Calculated properties

Mg3Zn3S4Se2 [P3m1], Ga substituting for Zn (site 2 of 3), 1 in 12; HSE06 (remark: doubtful); calculated widest DOS gap near the Fermi level E_F 1.776 eV; total spin magnetic moment of the cell 0.500 μ_B; max. atomic spin moment m_s 0.167 μ_B
hexagonal Zr3Ta3Si2Ge [P-62m]; PET-OMAD-S (machine-learned potential); mean atomic volume 17.8 Å^3/atom
Y3IrAu2In3 [P-62m], (10-10) surface, 6.6 Å film; r2SCAN; mean density of states in a window of roughly ±0.2 eV centred on E_F 0.857 states/eV per atom
orthorhombic SrCuO2, sulfur at the oxygen position (S(O)) (3-fold site), 1-in-16 replacement; r2SCAN; mean density of states in a window of roughly ±0.4 eV centred on E_F 0.165 states/eV per atom
orthorhombic GaAl3AsSb3 [Amm2], neutral native antimony interstitial (Sb(i)), 32 atoms per supercell; r2SCAN; maximum host-atom displacement Δr_max 1.268 Å
tetragonal Zr4IrGa(100) surface [I422], slab thickness = 16.5 Å; optB88-vdW; work function Φ 3.56 eV
ZnGaAsS [R3m]; HSE06; calculated widest DOS gap near the Fermi level E_F 1.924 eV; calculated HOMO-LUMO energy gap ΔE_HL 1.924 eV
rhombohedral CdSnO3 [R3c]; HSE06; electron effective mass m* 0.21 m0